Simulation summary

dissociation step MoO(N(CH₃)₂)(ad) → MoO(ad) + N(CH₃)₂(ad) on the Mo(110) slab by optB88-vdW//rev-vdW-DF2 (remark: the same calculation in rev-vdW-DF2 missed its lab check; no saddle, as the path falls straight to the products) -> energy of the highest point on the proposed path relative to the adsorbed reactant 0.54 eV
HI(ads) on Rh(111) by detailed balance with unit sticking on rev-vdW-DF2 (remark: this method missed its lab check on binding energies; some starts fell apart, so it may be short-lived) -> log10 of the desorption rate constant in s⁻¹ at 200 °C 6.8, log10 of the desorption rate constant in s⁻¹ at 300 °C 8.0, log10 of the desorption rate constant in s⁻¹ at 400 °C 8.9
amorphous-phase InGaZnO₄, Zn atom (with a share of the trapped electrons; neighbours O at 2.05, 2.16, 2.17 and 2.24 Å; nearest metal Ga at 2.58 Å; 1.93 Å from the defect) at an O vacancy (charge 0; the missing O was bonded to 2 Ga and 1 Zn; nearest metals Ga at 1.3 Å, Zn at 1.9 Å, Ga at 2.5 Å, Ga at 3.1 Å and Zn at 3.4 Å) by DFT-r2SCAN (remark: not checked against measurements; a learned potential made the glass; with the core hole its sign may differ) -> initial-state ΔBE(Zn 1s) vs. the Zn mean in the defect-free film 0.15 eV, initial-state Zn 1s core-level binding energy shift relative to the same atom in the defect-free structure 0.56 eV
aminated monoclinic HfO₂ (001), bearing 3.8 bridging NH₂ per nm² and 3.8 bridging OH per nm², etch step *Hf + *NH2 + HBr(g) → *Hf-Br + NH3(g) (HBr turning NH2 into NH3), 1.06 nm^2 surface supercell by ωB97M-V//r²SCAN+rVV10 (remark: not checked against measurements; a better way to the gas may need less; the surface is metastable, as it has a lower form) -> desorption energy of the product molecule 1.27 eV
wurtzite-structure AlN with 8.33% of its cation sites occupied by Lu, (0001) film, +2% epitaxial strain, one Al₄₄Lu₄N₄₈ SQS supercell, single-domain state by DFT (LDA) (remark: not checked against measurements) -> piezoelectric coefficient e33 2.35 C m⁻², piezoelectric coefficient e31 -0.63 C m⁻², piezoelectric coefficient e15 -0.21 C m⁻², piezoelectric modulus e31,f of a laterally clamped film -1.68 C m⁻²
amorphous Ta₂O₅ surface bearing 4.7 OH groups per nm², dimethylbis(methylcyclopentadienyl)hafnium adsorbed, simulation cell cross-section 1.27 nm² by HSE06-D3(BJ)//r²SCAN+rVV10 (remark: not checked against measurements; one patch of a glass that a learned potential made; the slab has a lower form) -> E_ads of the molecule (negative = bound) -1.69 eV
gaseous TeOF3, name: trifluorooxotellurium by ωB97M-V//ωB97X-D3(BJ) (remark: not checked against measurements; a ground state's spin is unsure) -> ionization energy (adiabatic) 10.98 eV
B-substituted Al₀.₆₇Sc₀.₃₃N in the layered hexagonal phase, kept flat, with B at 8.33% cation-site occupancy, -1% biaxial strain relative to the wurtzite phase's (0001) plane, one Al₂₈Sc₁₆B₄N₄₈ SQS cell by r²SCAN+rVV10 -> ECN(Al) 3.4, average bond distance of Al to its bonded neighbors 1.847 Å, ECN(Sc) 4.1, average bond distance of Sc to its bonded neighbors 2.052 Å, ECN(B) 2.9, average bond distance of B to its bonded neighbors 1.496 Å
Ta in P4₂/mnm, no. 136, Cuᵢ migration by PBEsol on r²SCAN geometries (remark: not checked against measurements; activation energies built on it missed their lab check) -> migration energy along [001] 0.88 eV, 3D migration barrier 1.01 eV
Si at the Σ11 (113)[11̄0] symmetric tilt grain boundary in fcc Ir, taking the place of iridium atoms, 1.17 solute atoms per square nanometre by PBEsol + Landauer transport (remark: the same calculation in r2SCAN missed its lab check on pure metals' clean boundaries; may not be converged) -> excess specific resistance relative to the clean boundary 0.074 fΩ m², resistance-area product 0.352 fΩ m², average reflection probability R 41.9 %, conductance per area from the Landauer formula 1.191 ×10¹⁵ S/m²
the gas-phase ion-pair formation e⁻ + GeMe3(StBu) → GeMe2(StBu)⁺ + CH3⁻ + e⁻ by PBE0-D3(BJ)//ωB97X-D3(BJ) (remark: not checked against measurements) -> thermodynamic threshold (T = 0 K) 9.23 eV
Mo3Al in Pm-3n, free-standing 0.75 nm thick (111) film, 11 atomic layers, both faces Al-terminated, 300 K, current along [10-1], by projection on atomic spheres by DFT-r2SCAN (remark: very sensitive to the Fermi level) -> ballistic conductance projected onto layer 7 from the top (Al), normalised to the total 0.2 %, ballistic conductance projected onto layer 8 from the top (Mo), normalised to the total 13.5 %, ballistic conductance projected onto layer 9 from the top (Al), normalised to the total 0.6 %, ballistic conductance projected onto layer 10 from the top (Mo), normalised to the total 24.9 %, ballistic conductance projected onto layer 11 from the top (Al), normalised to the total 0.8 %
rock-salt MgO with 2 Be for Mg in 16 formula units, one quasi-random cell, (111) film at 0% biaxial strain, space group Cm by DFT (LDA) (remark: not checked against measurements) -> energy of the strained cell relative to the stress-free cell 0.0 meV per formula unit, average in-plane stress (tensile positive) 0.0 GPa
Ni-Al compound NiAl in Pm3̄m, no. 221, free-standing (111) nanofilm (thickness 1.07 nm), 13 atomic layers, Al-terminated on both sides, T = 300 K, transport along [101̄], projected onto atomic spheres by DFT-r2SCAN -> ballistic conductance projected onto layer 1 from the top (Al), normalised to the total 1.9 %, ballistic conductance projected onto layer 2 from the top (Ni), normalised to the total 12.3 %, ballistic conductance projected onto layer 3 from the top (Al), normalised to the total 1.7 %, ballistic conductance projected onto layer 4 from the top (Ni), normalised to the total 15.9 %, ballistic conductance projected onto layer 5 from the top (Al), normalised to the total 1.3 %, ballistic conductance projected onto layer 6 from the top (Ni), normalised to the total 16.1 %
F/SiO₂(101) (α-cristobalite, F coverage 4.9 nm⁻²), recoil ejection of O from the surface, kick 25° from the outward normal at a random open azimuth to the O atom, which has 2 O-Si bonds to the surface and lies 1.42 Å below the highest atom, 1.63 nm² cell at 0 K, one trajectory after a recoil of 14.03 eV by r²SCAN molecular dynamics -> force pulling the O atom back toward the surface at 57.24 fs 0.21 eV/Å
a-In–Ga–Zn–O with cation ratio In:Ga:Zn = 1:3:6, Zn atom (neighbours O at 1.93, 1.98, 2.02 and 2.19 Å; H at 1.80 Å; nearest metal Zn at 2.85 Å; 1.8 Å from the defect) at interstitial H (charge 0; as H on metal; nearest metals Zn at 1.8 Å, Zn at 1.8 Å, Ga at 2.4 Å, Ga at 2.7 Å and Zn at 3.0 Å) by HSE06 on r²SCAN geometries (remark: a learned potential made the glass; the structure isn't a minimum in HSE06; this form is never the stable one in HSE06) -> spin-up minus spin-down s-electron count in the atomic PAW sphere -0.008 electrons, n_p↑ − n_p↓ within the atomic PAW sphere -0.002 electrons, n_d↑ − n_d↓ in the atom's PAW sphere 0.047 electrons
amorphous InZnO_x (In/Zn = 1/5), O atom (bonded to 2 In and 1 Zn at 1.99 to 2.10 Å), sample 2, generated by quenching, no defect introduced by r²SCAN with semicore states (remark: such values missed their lab check; a learned potential made the glass) -> ¹⁷O NMR quadrupolar coupling parameter C_Q -4.50 MHz
an isolated pair of neutral Ti and Rb atoms, lowest electronic state found, classical scattering by the repulsive part of the potential, Ti striking Rb at rest, by laboratory energy by scalar-relativistic r²SCAN (remark: not checked against measurements) -> nuclear stopping cross section per target atom at a projectile energy of 156 eV 303 eV Å², nuclear stopping cross section per target atom at a projectile energy of 468 eV 541 eV Å², nuclear stopping cross section per target atom at a projectile energy of 1560 eV 913 eV Å², nuclear stopping cross section per target atom at a projectile energy of 4680 eV 1330 eV Å²
SiCl₄ adsorbate on a clean InP(110) substrate, adsorbed as the whole molecule, 0.68 per square nanometre by r²SCAN+rVV10 (remark: at best metastable, as a reacted form is lower in r2SCAN+rVV10) -> d_min(Cl_ads-In_surf) 3.13 Å, largest change in Si–Cl bond distance upon adsorption 0.018 Å
amorphous InZnO_x (In/Zn = 1/3), O atom (neighbours Zn at 1.98 Å (which has 4 O), Zn at 2.09 Å (4 O), In at 2.13 Å (5 O), In at 2.14 Å (5 O)), no defects, quench no. 3, restructured to lower energy, spectral broadening 1 eV, energy calibration based on the experimental peak position of ZnO by r²SCAN with a full core hole (remark: such values missed their lab check; a learned potential made the glass) -> oxygen K-edge XAS onset (0.25 Mb cross-section threshold) 531.68 eV, centre of gravity of the oxygen K-edge X-ray absorption spectrum over 528–548 eV 538.52 eV, O K-edge XAS peak position (1st of 3 peaks) 533.2 eV, energy of the 2nd of 3 peaks in the O K-edge XANES 535.1 eV, E_peak (O K-edge absorption, peak 3 of 3) 537.5 eV
ReO₂ + Cl⁻ channel of DEA to gaseous ReO₂Cl by CCSD(T)//ωB97X-D3(BJ) (remark: not checked against measurements; some of this molecule's thresholds have a large triples correction) -> thermodynamic threshold (T = 0 K) 1.24 eV
Ti in P6₃/mmc, no. 194, oxygen interstitial at an ⟨a⟩ edge dislocation with {10-10} glide plane, dislocation with 1/3⟨11-20⟩ Burgers vector on the (11̄00) slip plane, line sense along [0001], supercell length 9.2 Å per defect along the line by DFT-PBEsol (remark: the same calculation in r2SCAN missed its lab check in other metals; may be wrong, to judge by measurements) -> E_b to the dislocation, positive if attractive 0.11 eV
hydroxylated α-Al₂O₃(0001) (15.3 bridging OH/nm²), Ir atom (in C10H14IrO4; bonded to 3 O, and to 3 O of the surface) of the adsorbed product of the step O-H* + Ir(acac)3 → O-Ir(acac)2* + Hacac, θ = 0.73 nm⁻² by HSE06 ΔSCF on r²SCAN+rVV10 geometries (remark: its lab check passed, but had no case like this; its calibration, in a metal, may not carry over; the product may have lower forms; less sure for a transition metal in a compound) -> Ir 4f7/2 core-electron binding energy (CEBE) from the adsorbate-free substrate's vacuum level on a scale anchored to one measured line 66.59 eV
tungsten interstitial in amorphous Ta₇₅Si₂₅, largest interstitial voids as initial sites, relaxed, arithmetic mean over sites by DFT-r2SCAN (remark: this method missed its lab check; a learned potential made the glass; single hops understate the barrier to diffusion) -> min E_m (single hop) 1.44 eV, E_sol at the saddle point of the easiest hop, referenced to bulk W 2.94 eV
a Si dangling bond (backed by two Si and one O) with B in place of the Si near the interface of Al2O3 on Si(001), 0.6 Å into the Si from interface 2, the lower (001) face of Si against Al2O3 by DFT-HSE06 (remark: one site in one model; one charge is only metastable; a lower electronic state wasn't relaxed; this method missed its lab check) -> thermodynamic transition level ε(-1/-2) relative to the Si valence band maximum 1.98 eV
gaseous CoO2, name: cobalt dioxide by ωB97X-D3(BJ) (remark: a ground state's spin is unsure) -> zero point energy (ZPE) 0.101 eV
gas-phase dissociative electron attachment e⁻ + 4-CF3C6H4NH2 → C6H6N⁻ (SMILES Nc1cc[c]cc1) + CF3, parent molecule: 4-(trifluoromethyl)aniline by r²SCAN-D4//ωB97X-D3(BJ) (remark: not checked against measurements) -> thermodynamic threshold (T = 0 K) 3.74 eV
bare Ru(0001), surface Ru atom (bonded to 9 Ru, and to O of the adsorbate; level with the adsorbate-free surface's top heavy atom; one of 3 alike) beside the adsorbed product of the step H2O → OH* + H* (H2O dissociates at a bond to H), coverage 0.99 per nm² by r²SCAN on r²SCAN+rVV10 geometries (remark: the product may have lower forms) -> ground-state Bader charge of Ru 0.13 e, atoms-in-molecules (AIM) charge on Ru with the core vacancy present and its charge counted -0.15 e
layered hexagonal (held flat) GaN with Ca on 25% of the cation sites and Si on 25% of the cation sites, stress-free, one quasi-random Ga24Ca12Si12N48 cell by DFT (LDA) (remark: not checked against measurements) -> E − E_wz 334.0 meV per formula unit
the reaction SiCl2I* → SiClI* + Cl* on Co/Si-terminated CoSi(100) by RPBE//rev-vdW-DF2 (remark: not checked against measurements) -> reaction energy with each species adsorbed separately 0.21 eV
Co(CO)(NO) adsorbed on the Co/Si-terminated CoSi₂(110) surface by r²SCAN+rVV10//rev-vdW-DF2 (remark: the same calculation in rev-vdW-DF2 missed its lab check) -> reaction energy of formation from solid cobalt and the gases CH₄, H₂O, NH₃ and H₂ 3.59 eV
OH-terminated bixbyite In₂O₃(111) with a bridging OH density of 3.4 nm⁻², C atom (in C3H9Si; bonded to 3 H and Si; one of 3 alike) of the adsorbed product of the step O-H* + SiMe3(NMe2) → O-SiMe3* + HNMe2, θ = 0.56 nm⁻² by PBEsol ΔSCF on r²SCAN+rVV10 geometries (remark: not checked against measurements; the product may have lower forms) -> C 1s BE shift referenced to C attached to 3 H and one Si in TMSDMA vapor -1.29 eV